Simulation summary

Q: What does rVV10 give for a sheet of ScPS4 (P-1) (1 layer)?
A: The conduction band minimum below the vacuum level is 4.78 eV.

Q: What does HISS give for the (001) surface of LaSeO3F (P21/m) (20.1 Å film)?
A: The conduction band minimum below the vacuum level is 0.78 eV.